{"formula": "(132)-oriented Zr3GaO surface", "sg": "Cmcm", "xc": "r²SCAN", "electron work function [eV]": 3.59}
{"formula": "FeAl (iron monoaluminide)", "sg": "P4/mmm", "case": "(110)-oriented surface", "xc": "r²SCAN", "electron work function [eV]": 4.52}
{"formula": "Ba2MgSeO6", "sg": "Fm-3m", "xc": "AFQMC on cohesion (against r²SCAN)", "change in cohesive energy on going from DFT to auxiliary-field QMC [eV/atom]": -0.01}
{"formula": "ordered MgSe0.8S0.2", "sg": "Immm", "xc": "AFQMC on cohesion (with the RPA's size correction)", "auxiliary-field QMC cohesive energy E_coh [eV/atom]": 3.69, "relative correlation contribution to the cohesive energy [%]": 33}